Compound, Symmetry, Functional, Remark, Energy per atom referenced to the Fd-3m structure [meV per atom]
hexagonal SnO2, P6222, rigid-ion Morse (force field), -, -5.17
willemite-II Si3N4, -, LAK, doubtful: it includes the strain energy of another functional's geometry, -124.0
4H-SnS2, -, PBE+D3(BJ), -, -3.99
rutile GeO2, P42/mnm, DFT-LDA, doubtful: it includes the strain energy of another functional's geometry, -373.9